Task: estimate the r2SCAN meta-GGA result for Mn3NiIr12 (#123).
Answer: density of states at the Fermi energy 0.90 per eV per atom

Task: estimate the r2SCAN meta-GGA result for Ca2Pt2In (#15).
Answer: density of states at the Fermi energy 0.32 per eV per atom

Q: What does r²SCAN+rVV10 give for Ra4PoI5 (#71)?
A: The density of states at the Fermi energy is 0.35 per eV per atom.

Q: What does r2SCAN meta-GGA give for Zr4V3WFe4 (#38)?
A: The density of states at the Fermi energy is 0.71 per eV per atom.

Task: estimate the r2SCAN meta-GGA result for Pt2FeGa (#123).
Answer: density of states at the Fermi energy 0.49 per eV per atom

Q: What does r2SCAN meta-GGA give for TbPdIn (#189)?
A: The density of states at the Fermi energy is 0.82 per eV per atom.

Task: estimate the r2SCAN meta-GGA result for Cu2AuZn5 (Fmmm).
Answer: density of states at the Fermi energy 0.22 per eV per atom

Q: What does r2SCAN meta-GGA give for Ti4WIr3 (#139)?
A: The density of states at the Fermi energy is 0.49 per eV per atom.

Task: estimate the r2SCAN meta-GGA result for HfZr2In3 (#65).
Answer: density of states at the Fermi energy 0.57 per eV per atom

Q: What does r2SCAN meta-GGA give for Sc11Pd4Zn9 (#65)?
A: The density of states at the Fermi energy is 0.64 per eV per atom.

Q: What does r2SCAN meta-GGA give for YScZn2 (#123)?
A: The density of states at the Fermi energy is 0.79 per eV per atom.

Task: estimate the r2SCAN meta-GGA result for Mg4PtAu (#123).
Answer: density of states at the Fermi energy 0.35 per eV per atom

Q: What does r2SCAN meta-GGA give for Sm2Tl (Pmmn)?
A: The density of states at the Fermi energy is 0.46 per eV per atom.

Q: What does r2SCAN meta-GGA give for Au4Be3 (#139)?
A: The density of states at the Fermi energy is 0.21 per eV per atom.

Task: estimate the r2SCAN meta-GGA result for Bi12NbO20 (I23).
Answer: density of states at the Fermi energy 0.15 per eV per atom

Task: estimate the r2SCAN meta-GGA result for Eu2Pb (#62).
Answer: density of states at the Fermi energy 0.12 per eV per atom